DFT results

| Formula | Method | Mo-Cl distance in the transition state (breaking bond) [Å] | Magnitude of the transition state's imaginary frequency (rigid slab) [cm-1] | Net Bader charge on the adsorbate in the transition state [e] | Zero-point correction to the forward barrier [eV] |
|---|---|---|---|---|---|
| Cl-transfer step from adsorbed MoCl3 to the Mo(111) surface, MoCl3* → MoCl2* + Cl* | rev-vdW-DF2 | 3.53 | 50 | -1.25 | -0.01 |